First-principles data

Formula; Symmetry; Case; Theory; Remark; Calculated bandgap energy [eV]; experimental value
orthorhombic Er2Cs3Sb3; Cmcm, #63; -; DD-r2SCANH; 4f levels left out; 1.59; -
tetragonal PdRb2I2Br4; I4/mmm, #139; -; HSEsol; -; 0.77; -
matteuccite (NaHSO4·H2O); -; -; DD-r2SCANH; -; 10.66; -
monoclinic MnRbF4; C2/m, #12; -; PBE; -; 2.50; -
orthorhombic GaCa3P3; Pnma, #62; -; HSE06; -; 1.27; -
AuZn; P63/mmc; -; PBE; -; 0.00; AuZn (CsCl type, Pm-3m): band gap 0 eV (a metal, no gap)
rhombohedral Th2GdBaAs4; R-3m, #166; -; r2SCAN+rVV10; -; 0.00; -
monoclinic InTeF7; P21, #4; start: r²SCAN; GW (G₀W₀@r2SCAN); -; 7.24; -